Calculated properties

crystal  space group  system  experimental value  functional  remark  result
bismuth(III) oxide (Bi2O3)  No. 12  -  -  G0W0 from r2SCAN (with r2SCAN's spin-orbit coupling added)  -  calculated G0W0+SOC direct band gap 3.10 eV; calculated difference between the direct and fundamental band gaps (G0W0+SOC) 0.18 eV
NaAl7O2N6  No. 10  -  -  HSE06  -  calculated minimum vertical gap between the valence and conduction bands 4.48 eV
ZrAs2O7  P21/c  neutral O vacancy  -  r2SCAN  -  change in total cell magnetization due to one vacancy 0.00 Bohr magnetons
Y3Mn2Co4  No. 141  -  -  r2SCAN  -  largest atomic magnetic moment 3.26 Bohr magnetons; saturation magnetization 0.77 T; magnitude of the spin polarisation of the Fermi-level density of states 50 %; magnetic energy difference ΔE = E_other − EFM (lowest-energy other order) 67 meV per magnetic atom
Hf9C4N6  P-1  -  -  r2SCAN  -  calculated band gap 0.00 eV
Li6GeTe  I41/amd  -  -  r2SCAN+rVV10  -  compression modulus 32 GPa
RbV3O8  P21/m  (100) surface  -  r2SCAN  -  valence band maximum below the vacuum level 6.07 eV
CsNb3SnSb4  P6/mmm  -  -  r2SCAN+rVV10  -  enthalpy of formation -0.38 eV atom⁻¹
KLi11Au6Sn6  No. 164  -  -  r2SCAN+rVV10  -  mean atomic volume 18.8 Å3/atom
L21 Fe2TaAl  -  start: r²SCAN  -  GW (G0W0 from r2SCAN)  -  calculated band gap 0.52 eV
SrY9Ga2S8  No. 10  (010) facet  -  r2SCAN  -  molecular NH3 adsorption energy (DFT, r2SCAN) -0.88 eV
BiAsSe  No. 62  (100) facet  -  r2SCAN+rVV10  -  surface energy 0.44 J/m^2
silver tantalate (AgTaO3)  No. 167  -  AgTaO3 (perovskite type): density 9.244 g/cm³ (X-ray cell volume)  r2SCAN+rVV10  -  mass density 9.32 g/cm³; energy relative to competing phases -7 meV per atom; E_coh per atom 6.28 eV atom⁻¹
Sc6Mg2B8F  No. 156  -  -  r2SCAN  -  compression modulus 114 GPa
ScZr2O2  No. 164  -  -  r2SCAN  -  mass density 6.16 g/cm³; energy relative to competing phases 144 meV per atom; E_coh per atom 6.61 eV atom⁻¹; DOS at the Fermi level 0.66 per eV per atom
Cd4Te3Se  No. 31  (230) facet  -  r2SCAN  -  surface energy 0.25 J/m^2
Ti3TaC4  No. 12  -  -  r2SCAN  -  shear modulus μ 215 GPa; modulus of elasticity 513 GPa
Na4Mg4CoBi3  No. 12  (001) facet  -  r2SCAN  on (001), next to Co  ΔE‡_diss from CH4(g) (r²SCAN) 0.65 eV; DFT-r2SCAN reaction barrier for CH4 dissociation from the adsorbed molecular precursor 0.74 eV; transition-state energy ETS for dissociative adsorption of CH4 (r²SCAN) 0.65 eV
Fe3Ni  P4/nmm  -  -  r2SCAN  -  mass density 8.16 g/cm³; energy relative to competing phases 44 meV per atom; E_coh per atom 4.68 eV atom⁻¹; DOS at the Fermi level 0.84 per eV per atom
tricalcium silicate (Ca3SiO5)  No. 130  -  -  G0W0 from r2SCAN  -  bandgap calculated with G0W0 6.70 eV
In2SnTe  I-42d  -  -  HSE06  -  calculated minimum vertical gap between the valence and conduction bands 0.34 eV
NaDyMgSe3  No. 14  -  -  HSE06  4f levels left out  calculated minimum vertical gap between the valence and conduction bands 2.90 eV; calculated band gap including spin-orbit coupling 2.64 eV
HfTiAl2  I4/mmm  -  -  r2SCAN  -  spin polarization P of the electric current (P < 0 for minority spin) 0.00 %; smallest principal plasma frequency 4.10 eV; maximum plasma frequency over all directions 4.19 eV; ρλ product 12.8 10⁻¹⁶ Ω m²; best-axis resistivity scaling figure of merit ρ0 × λ 12.7 10⁻¹⁶ Ω m²; worst-axis ρλ product 12.9 10⁻¹⁶ Ω m²
Rb2NaRuBr6  No. 87  -  -  r2SCAN+rVV10  -  compression modulus 24 GPa